First-principles data

clean Si(001)-2×1, reaction SiH2Cl2(g) → SiHCl2* + H* (dissociative adsorption) at neighbouring atoms of two dimers in one row (bare Si and bare Si), 2.36 nm² cell by transition-state theory on rev-vdW-DF2//r2SCAN+rVV10 (remark: r2SCAN+rVV10 missed its lab check on barriers; the path was followed in a higher electronic state) -> decadic logarithm of the rate per available site in 1/s, from the gas phase over the barrier, at 1 Torr and 400 °C 2.0, decadic logarithm of the rate per available site in 1/s, from the gas phase over the barrier, at 1 Torr and 600 °C 1.9, decadic logarithm of the rate per available site in 1/s, from the gas phase over the barrier, at 1 Torr and 800 °C 1.9, decadic logarithm of the rate per available site in 1/s, from the gas phase over the barrier, at 1 Torr and 1000 °C 1.9, lg(k/s⁻¹), adsorbed state → TS, at 400 °C 10.3, lg(k/s⁻¹), adsorbed state → TS, at 600 °C 10.7